DFT results

cubic Ag (metallic silver) (Fm$\bar{3}$m, cubic), exchange of a solute Co atom with a neighboring Ag vacancy, 2.9 Å jump with fractional vector 0, 0.5, 0.5
functional: r2SCAN + a wind-force scattering model
remark: this method missed its lab check; rough, as its electronic state may switch along the path; the functionals differ widely
wind effective valence times resistivity, K, with the current parallel to the atomic jump (negative sign for a wind force along the electron flow): -117 μΩ·cm

Au (Fm-3m), jump of one solute Co atom into a neighboring Au vacancy, 2.92 Å jump with fractional vector 0, 0.5, 0.5
functional: PBEsol + a wind-force scattering model
remark: the same calculation in r2SCAN missed its lab check; rough, as its electronic state may switch along the path; the functionals differ widely
wind effective valence times resistivity, K, with the current parallel to the atomic jump (negative sign for a wind force along the electron flow): -205 μΩ·cm

cubic Nb (columbium) (Im$\bar{3}$m, cubic), exchange of a solute Sb atom with a neighboring Nb vacancy, 2.86 Å jump with fractional vector 0.5, 0.5, 0.5
functional: PBEsol + a wind-force scattering model
remark: the same calculation in r2SCAN missed its lab check; its sign is often wrong in transition metals
wind effective valence times resistivity, K, with the current parallel to the atomic jump (negative sign for a wind force along the electron flow): 94 μΩ·cm

hexagonal Ru (elemental ruthenium) (P6$_{3}$/mmc, hexagonal), exchange of a solute Ag atom with a neighboring Ru vacancy, 2.7 Å jump with fractional vector 1, 1, 0
functional: r2SCAN + a wind-force scattering model
remark: this method missed its lab check; the calculated sign isn't robust; its sign is often wrong in transition metals
wind effective valence times resistivity, K, with the current parallel to the atomic jump (negative sign for a wind force along the electron flow): -3 μΩ·cm

cubic Cu (copper) (Fm$\bar{3}$m, cubic), exchange of a solute Mo atom with a neighboring Cu vacancy, 2.53 Å jump with fractional vector 0, 0.5, 0.5
functional: RPBE + a wind-force scattering model
remark: the same calculation in r2SCAN missed its lab check; not relaxed in its magnetic state
wind effective valence times resistivity, K, with the current parallel to the atomic jump (negative sign for a wind force along the electron flow): -776 μΩ·cm